First-principles data

- Ni12Mo2NbTa (#25): LDA formation energy from the elements -0.27 eV atom⁻¹
- Pb2ScTaS6 (Pmma): PET-OMAD-S (machine-learned potential) formation energy from the elements -0.97 eV atom⁻¹
- AlB3N2P2 (P3m1): PBE (remark: doubtful: it includes the strain energy of another functional's geometry) formation energy from the elements -0.50 eV atom⁻¹
- In2Au3Sb5 (R3m): PBEsol formation energy from the elements 0.11 eV atom⁻¹
- CuSe (#216): PBEsol formation energy from the elements -0.10 eV atom⁻¹ [experimental value: CuSe (P63/mmc): formation enthalpy -39.5 kJ/mol (298 K)]
- BiI (#194): PBE+D3(BJ) formation energy from the elements 0.26 eV atom⁻¹ [experimental value: BiI (C2/m): formation enthalpy -13.33 kcal/mol (298 K)]
- GeSb2Te4 (R3m): LAK (remark: doubtful: it includes the strain energy of another functional's geometry) formation energy from the elements 0.01 eV atom⁻¹ [experimental value: GeSb2Te4 (layered tetradymite-like, R-3m): formation enthalpy -79.14 kJ/mol (298 K, silver-saturated, extrapolated from 455-505 K, EMF of galvanic cells)]
- SnCs2BrI5 (#107): PBE (remark: doubtful: it includes the strain energy of another functional's geometry) formation energy from the elements -1.10 eV atom⁻¹
- ZnYbS2 (#166): PBE formation energy from the elements -1.33 eV atom⁻¹
- Au2SO4 (#70): PBE+D3 (remark: doubtful: it includes the strain energy of another functional's geometry) formation energy from the elements -0.49 eV atom⁻¹
- Sn2Zn3Cu (#25): PBE+SOC (remark: doubtful: it includes the strain energy of another functional's geometry) formation energy from the elements 0.12 eV atom⁻¹
- Ti3Zn (Pmm2): revTPSS (remark: doubtful: it includes the strain energy of another functional's geometry) formation energy from the elements -0.03 eV atom⁻¹